First-principles data

formula	space group	method	result
hexagonal RbMnZnH6	P-6m2	r²SCAN	electron effective mass 2.00 m_0
orthorhombic elemental ruthenium	Fmm2	r²SCAN	absorption cross section per particle volume (C_abs/V) for a small sphere immersed in water, 400 to 700 nm 5.1 μm²/μm³; absorption cross section per particle volume (C_abs/V) for a small sphere immersed in water, 700 to 1350 nm 2.2 μm²/μm³
γ0-lithium zinc orthosilicate	-	r²SCAN	bulk modulus B_0 99 GPa
Ba3Ga2Ge4	C2/m	r²SCAN	reflectivity for light of wavelength 450 nm 43 %; reflectivity for light of wavelength 550 nm 41 %; reflectivity for light of wavelength 633 nm 39 %; reflectivity for light of wavelength 650 nm 38 %
BaAg3In2	P6/mmm	r²SCAN	absorption cross section per particle volume (C_abs/V) for a small sphere immersed in water, 400 to 700 nm 25 μm²/μm³; absorption cross section per particle volume (C_abs/V) for a small sphere immersed in water, 700 to 1350 nm 4.9 μm²/μm³
orthorhombic Sc5RuIn2	Pbam	r²SCAN	In NQCC (absolute value) 227 MHz; highest In NQR frequency 37.6 MHz
orthorhombic ZnFeO(BO3)	Pmc21	r²SCAN+U	band-gap shift per unit pressure 4.4 meV/GPa; calculated bandgap volume deformation potential α_V -0.73 eV; calculated change in the smallest direct energy gap per unit volumetric strain -0.54 eV; relative change in magnetic moment per unit volumetric strain, (dM/M)/(dV/V) 0.08; bulk modulus of elasticity 167 GPa
Ti3RuPd4	P4/mmm	r²SCAN	number of electrons in occupied 3d states per Ti atom 2.7; mean energy of the filled titanium 3d states measured from the Fermi level -2.50 eV; number of electrons in occupied 4d states per Ru atom 7.4; mean energy of the filled ruthenium 4d states measured from the Fermi level -2.82 eV; number of electrons in occupied 4d states per Pd atom 9.2; mean energy of the filled palladium 4d states measured from the Fermi level -3.48 eV
monoclinic Mg2CuAgBi2	Pm	r²SCAN	nearest-neighbour bond length d(Cu–Bi) 2.74 angstrom; nearest-neighbour bond length d(Mg–Cu) 2.77 angstrom; nearest-neighbour bond length d(Mg–Ag) 2.82 angstrom; nearest-neighbour bond length d(Ag–Bi) 2.86 angstrom
KPtAgH6	P312	r²SCAN	energy separation between the two highest valence bands 0.00 eV
orthorhombic K2CuCl2F2	Cmce	r²SCAN	magnetic moment at the Cu site 0.68 Bohr magnetons; magnetic moment at the Cl site 0.07 Bohr magnetons; magnetic moment at the F site 0.07 Bohr magnetons
triclinic Lu2Te5O13	P-1	r²SCAN+rVV10	effective hole mass 5° away from the [101] direction 1.2 m_0; effective hole mass at 5 degrees from the direction perpendicular to the a–c plane 3.5 m_0; effective hole mass 24° away from the [10−1] direction 5.5 m_0
rhombohedral K2BaZn3F12	R-3m	r²SCAN	Ba NQCC (absolute value) 35.3 MHz; highest Ba NQR frequency 17.7 MHz; EFG tensor eigenvalue V_zz for Zn 3.07 ×10²¹ V/m²; quadrupole asymmetry parameter for zinc 0.45; Zn NQCC (absolute value) 9.07 MHz; highest Zn NQR frequency 2.62 MHz
triclinic bromobenzeneboronic acid	P-1	r²SCAN+rVV10	number of electrons in occupied 2p states per O atom 4.9; O 2p-band center vs. VBM (occupied states) -4.70 eV; number of electrons in occupied 4p states per Br atom 5.0; Br 4p-band center vs. VBM (occupied states) -2.14 eV
triclinic CoTi3Sn2(PO4)6	P1	r²SCAN+U	formation energy from the elements -2.56 eV per atom
monoclinic Pd8InGa2	C2/m	r²SCAN	ε_2 at 0.5 eV excluding the intraband (Drude) term 68; ε_2 at 0.75 eV excluding the intraband (Drude) term 39; ε_2 at 1 eV excluding the intraband (Drude) term 29; ε_2 at 1.25 eV excluding the intraband (Drude) term 27; ε_2 at 1.5 eV excluding the intraband (Drude) term 20; ε_2 at 2 eV excluding the intraband (Drude) term 16
orthorhombic Hf2TiN2	Pnma	r²SCAN	reflectivity for light of wavelength 450 nm 45 %; reflectivity for light of wavelength 550 nm 50 %; reflectivity for light of wavelength 633 nm 56 %; reflectivity for light of wavelength 650 nm 57 %
trigonal Nb3Cr8Al	P3m1	r²SCAN	number of electrons in occupied 4d states per Nb atom 4.2; mean energy of the filled niobium 4d states measured from the Fermi level -2.24 eV; number of electrons in occupied 3d states per Cr atom 5.2; mean energy of the filled chromium 3d states measured from the Fermi level -1.93 eV; number of electrons in occupied 3p states per Al atom 2.3; mean energy of the filled aluminum 3p states measured from the Fermi level -3.14 eV
triclinic RbTl2TiI6	P1	r²SCAN+U+rVV10	Ti 3d-band center vs. VBM (occupied states) -1.71 eV; number of electrons in occupied 5p states per I atom 5.4; I 5p-band center vs. VBM (occupied states) -1.69 eV
Fr2Bi2O5	P1	r²SCAN shifted to the HSE06 gap	photon energy at which the direct absorption coefficient reaches 1 μm⁻¹ 3.32 eV; calculated absorption onset relative to the band gap 0.20 eV; photon energy at which the direct absorption coefficient reaches 10 μm⁻¹ 3.34 eV; α_direct at λ = 589 nm 0.00 per μm; η_max of an ideal 0.5 μm thick solar cell (direct transitions only) 1.9 %
monoclinic Y6P5Te	C2/m	r²SCAN	unscreened free-electron (Drude) plasma energy 3.26 eV; lowest plasmon frequency 1.01 eV; transparency window width above the plasmon energy 0.55 eV; α_s (opaque sample) 65 %; daylight transmittance of a 10 nm film 42 %; hyperbolic bandwidth 0.00 eV
hexagonal Y10Ga3Te3	P-62m	r²SCAN	total DOS at the Fermi energy calculated with SOC 0.59 per eV per atom
tetragonal gold(II) fluoride	I4/mcm	r²SCAN	calculated band gap 0.76 eV
Rb3Nb3O6(BO3)2	P31m	r²SCAN	energy separation between the two highest valence bands 0.00 eV
LiBr·H2O	Pmma	r²SCAN+rVV10	a-axis hole mass m_h,a 1.1 m_0; hole effective mass along c 1.4 m_0; m_h* (∥ b) 8.6 m_0
In7Sn3	C2/m	r²SCAN	In 5s PDOS at E_F (states/eV/In atom) 0.11; In 5p PDOS at E_F (states/eV/In atom) 0.29; Sn 5s PDOS at E_F (states/eV/Sn atom) 0.071; Sn 5p PDOS at E_F (states/eV/Sn atom) 0.34
orthorhombic La5Si3N9	Cmce	r²SCAN	number of electrons in occupied 5d states per La atom 1.3; La 5d-band center vs. VBM (occupied states) -2.35 eV; number of electrons in occupied 4f states per La atom 0.2; La 4f-band center vs. VBM (occupied states) -1.45 eV; number of electrons in occupied 3p states per Si atom 1.0; Si 3p-band center vs. VBM (occupied states) -4.33 eV
orthorhombic Mg2RhTe	Cmcm	r²SCAN	plasma frequency 3.85 eV; v_F,rms 6.82 ×10⁵ m/s; ρλ 23.7 ×10⁻¹⁶ Ω m²; minimum plasma frequency 2.88 eV; plasma frequency along the direction where it is highest 5.26 eV; ρ × λ (best axis) 14.2 ×10⁻¹⁶ Ω m²
monoclinic Ba6AuZn2	C2/m	r²SCAN	spontaneous magnetization 0.006 T; spin polarization at the Fermi level -1 %
tetragonal Sr4SbPO	I4mm	r²SCAN+rVV10	elastic constant C11 98.5 GPa; elastic constant C12 26.9 GPa; elastic constant C13 25.6 GPa; elastic constant C33 81.1 GPa; elastic constant C44 29.0 GPa; elastic constant C66 34.4 GPa
CsCl-type CaHg	Pm-3m	r²SCAN	nearest-neighbour bond length d(Ca–Hg) 3.25 angstrom
monoclinic AgTeCl5	Cc	r²SCAN+rVV10	EFG tensor eigenvalue V_zz for Ag -7.30 ×10²¹ V/m²; quadrupole asymmetry parameter for silver 0.49; EFG tensor eigenvalue V_zz for Te -17.9 ×10²¹ V/m²; quadrupole asymmetry parameter for tellurium 0.34